DFT results

LuYNiRh in F-43m
functional: r2SCAN
ρ: 9.33 g/cm^3
energy above the convex hull of competing phases: 55 meV per atom
atomisation energy per atom: 5.25 eV/atom
density of states at the Fermi energy: 0.55 per eV per atom